Simulation summary

1. tetragonal PuOF (No. 129): DFT (PBEsol) (remark: doubtful) near-Fermi-level density of states (DOS, window half-width ≈ 0.4 eV) 1.585 states/eV per atom, spin polarization P close to the Fermi level 100 %
2. Ta2NbRu3GeSi2 (Amm2): DFT (PBEsol) near-Fermi-level density of states (DOS, window half-width ≈ 0.4 eV) 0.639 states/eV per atom, highest Γ-point phonon frequency of the simulation cell 411.4 cm-1
3. hexagonal Ga3Nb3Ti7Sb3 (No. 189), neutral Ti-site vacancy (8-fold site), 32-atom cell: r2SCAN meta-GGA near-Fermi-level density of states (DOS, window half-width ≈ 0.4 eV) 0.825 states/eV per atom
4. tetragonal AlFe14Si (No. 123), Ni dopant on a Fe site (site 3 of 5), 1 in 28: DFT-LDA near-Fermi-level density of states (DOS, window half-width ≈ 0.4 eV) 1.154 states/eV per atom, spin polarization P close to the Fermi level -0.87 %, total spin moment per cell 56.29 Bohr magnetons, largest single-site spin moment (m_max) 2.353 Bohr magnetons
5. trigonal Zn2Rh3Zr (No. 164), Nb dopant on a Zr site, 1 in 6: r2SCAN meta-GGA near-Fermi-level density of states (DOS, window half-width ≈ 0.4 eV) 0.344 states/eV per atom
6. Ag3In4Sn (P3m1), Sb substituting for Sn, 1 in 4: r2SCAN+SOC (remark: doubtful: the cells may differ in a second way, such as a distortion that only some of them made, so their differences needn't come from the stated change) near-Fermi-level density of states (DOS, window half-width ≈ 0.4 eV) 0.363 states/eV per atom
7. orthorhombic Al6Fe (No. 63), Pt dopant on a Fe site, 1 in 4: optPBE-vdW near-Fermi-level density of states (DOS, window half-width ≈ 0.4 eV) 0.371 states/eV per atom
8. trigonal PdPt2F9 (No. 150), neutral Pt-site vacancy, 36-atom cell: HSE06 hybrid DFT (remark: doubtful: the run may have ended in a false, metastable or unconverged electronic or spin state) near-Fermi-level density of states (DOS, window half-width ≈ 0.4 eV) 0.232 states/eV per atom
9. TiPtS4 (P-3m1): GFN1-xTB (tight binding) (remark: doubtful: it relaxed to a cell whose proportions differ from the given one's by over 8%) near-Fermi-level density of states (DOS, window half-width ≈ 0.4 eV) 1.022 states/eV per atom
10. Au3Al2 (R-3m): r2SCAN meta-GGA near-Fermi-level density of states (DOS, window half-width ≈ 0.4 eV) 0.304 states/eV per atom
11. cubic Ga7Ag (No. 225), neutral C at an interstitial site, 32-atom cell: DFT-LDA near-Fermi-level density of states (DOS, window half-width ≈ 0.4 eV) 0.393 states/eV per atom
12. hexagonal Ta2N (No. 162), Y dopant on a Ta site, 1 in 18: DFT-LDA near-Fermi-level density of states (DOS, window half-width ≈ 0.4 eV) 0.313 states/eV per atom
13. tetragonal In2SbTe (No. 123): DFT (PBEsol) near-Fermi-level density of states (DOS, window half-width ≈ 0.4 eV) 0.390 states/eV per atom
14. tetragonal In4BaGe2 (No. 136), As dopant on a Ge site, 1 in 8: HSE06 hybrid DFT near-Fermi-level density of states (DOS, window half-width ≈ 0.4 eV) 0.414 states/eV per atom
15. Heusler AlCo2Ti, W dopant on a Ti site, 12.5% W: DFT (PBEsol) near-Fermi-level density of states (DOS, window half-width ≈ 0.4 eV) 0.583 states/eV per atom, spin polarization P close to the Fermi level 36.64 %, total spin moment per cell 9.867 Bohr magnetons, largest single-site spin moment (m_max) 0.724 Bohr magnetons
16. monoclinic CoMo5Nb6 (No. 12): r2SCAN-L near-Fermi-level density of states (DOS, window half-width ≈ 0.4 eV) 0.696 states/eV per atom
17. tetragonal Fe2BaSe4 (No. 87): r2SCAN-L (remark: not the ground state; doubtful) near-Fermi-level density of states (DOS, window half-width ≈ 0.4 eV) 0.880 states/eV per atom
18. tetragonal NiIr9Ti2 (No. 123): HISS near-Fermi-level density of states (DOS, window half-width ≈ 0.4 eV) 0.555 states/eV per atom
19. Cr3Si-type PtV3, Hf dopant on a vanadium site, 16.7% Hf: HSE06 hybrid DFT near-Fermi-level density of states (DOS, window half-width ≈ 0.4 eV) 0.708 states/eV per atom
20. Ti4ZnInO2 (P-6m2), neutral Zn-on-Ti antisite (site 2 of 2), 32-atom cell: HSE06 hybrid DFT near-Fermi-level density of states (DOS, window half-width ≈ 0.4 eV) 0.445 states/eV per atom
21. monoclinic Mo6Nb (No. 12): DFT (PBEsol) near-Fermi-level density of states (DOS, window half-width ≈ 0.4 eV) 0.566 states/eV per atom
22. rhombohedral NbHf4CN4 (No. 160), neutral Hf-site vacancy (site 4 of 4), 30-atom cell: r2SCAN+SOC near-Fermi-level density of states (DOS, window half-width ≈ 0.4 eV) 0.263 states/eV per atom
23. tetragonal Hf5Te4 (No. 87), Ag dopant on a Hf site (13-fold site), 1 in 15: r2SCAN meta-GGA near-Fermi-level density of states (DOS, window half-width ≈ 0.4 eV) 0.574 states/eV per atom
24. B2 NiAl (Pm-3m), Nb substituting for Ni, 1 in 16: HSE06 hybrid DFT near-Fermi-level density of states (DOS, window half-width ≈ 0.4 eV) 0.337 states/eV per atom
25. tetragonal Al5PdY (No. 123), neutral Pd-site vacancy, 28-atom cell: DFT (PBEsol) near-Fermi-level density of states (DOS, window half-width ≈ 0.4 eV) 0.330 states/eV per atom
26. tetragonal Ni5Rh2Ir (No. 139), neutral Ir-on-Ni antisite (next to 2 Ir, 6 Ni and 4 Rh), 32-atom cell: DFT (PBEsol) near-Fermi-level density of states (DOS, window half-width ≈ 0.4 eV) 1.616 states/eV per atom, spin polarization P close to the Fermi level -15.61 %, total spin moment per cell 10.99 Bohr magnetons, largest single-site spin moment (m_max) 0.703 Bohr magnetons
27. tetragonal Cd4Pt2Ba (No. 136): DFT-LDA near-Fermi-level density of states (DOS, window half-width ≈ 0.4 eV) 0.366 states/eV per atom
28. tetragonal Al2NiIr2MnTi2 (No. 115), Ag dopant on a Ni site, 1 in 4: HSE06 hybrid DFT near-Fermi-level density of states (DOS, window half-width ≈ 0.4 eV) 0.231 states/eV per atom
29. L12 AgPt3: HSE06 hybrid DFT near-Fermi-level density of states (DOS, window half-width ≈ 0.4 eV) 0.626 states/eV per atom
30. tetragonal AgPt5Si (No. 123), neutral H at an interstitial site, 28-atom cell: DFT-LDA near-Fermi-level density of states (DOS, window half-width ≈ 0.4 eV) 0.690 states/eV per atom
31. tetragonal Rh9Nb2Sc (No. 123), Pt dopant on a Rh site (site 4 of 4), 5.56% Pt: r2SCAN+SOC near-Fermi-level density of states (DOS, window half-width ≈ 0.4 eV) 0.726 states/eV per atom
32. La8Ag2Al (C2/m): HSE06 hybrid DFT near-Fermi-level density of states (DOS, window half-width ≈ 0.4 eV) 0.811 states/eV per atom